Calculated properties

[MACE-MPA-0 (machine-learned potential)] BiGaTe3 [C2/m]: mean atomic volume = 32 A^3/atom
[DFT (r2SCAN)] trigonal Al4PAs2Sb [No. 156], (11-20) facet, d_slab = 4.1 Å: conduction band minimum below the vacuum level = 3.7 eV
[DFT-PBEsol] PbCdSe2 [R-3m], neutral Pb vacancy, 28-atom cell, from the pure elements: E_f = 1.8 eV
[DFT (LDA)] InGaTe2, sheet (remark: doubtful): valence band maximum below the vacuum level = 5.5 eV
[hybrid DFT (HSE06)] trigonal ordered Ge0.75Si0.25 [No. 164]: theoretical maximum gap around the Fermi energy = 0.805 eV, theoretical gap between the highest occupied and lowest unoccupied levels = 0.805 eV
[PBE+D3(BJ)] rhombohedral InGaPAs [No. 160], (11-20) facet, d_slab = 8.1 Å: conduction band minimum below the vacuum level = 3.9 eV
[r²SCAN+D3(BJ)-ATM] tetragonal LaYCu2Sb4 [No. 99], Ba(La) center, 1 in every 4 substituted: electronic DOS in a window of about ±0.4 eV centered on the Fermi energy = 0.295 states/eV per atom
[DFT-PBE] tetragonal Co3Cu3Cd2N2 [No. 115], Mn(Cu) center (site 2 of 2), 8.33% Mn-doped: electronic DOS in a window of about ±0.4 eV centered on the Fermi energy = 0.597 states/eV per atom, spin polarization around the Fermi energy = -42.70 %, total magnetization of the cell = 12.36 μ_B
[r²SCAN+D3(BJ)] t-Se: theoretical maximum gap around the Fermi energy = 1.124 eV, theoretical gap between the highest occupied and lowest unoccupied levels = 1.124 eV [experimental value: band gap 1.8 eV (grey (trigonal))]
[DFT-PBEsol] Ta3Te4S2, two-dimensional crystal: electronic DOS in a window of about ±0.4 eV centered on the Fermi energy = 0.518 states/eV per atom
[MACE-MPA-0 (machine-learned potential)] tetragonal MoGeSi [No. 107] (remark: without LO-TO splitting): highest-frequency Γ mode without LO–TO splitting = 317 cm-1
[DFT-PBEsol] tetragonal Fe2Co3Ga [No. 123], (110) facet, d_slab = 8.0 Å: average nearest-neighbor distance = 2.383 Å, slab thickness between the outermost nuclei = 6.576 Å, minimum nearest-neighbour distance = 2.345 Å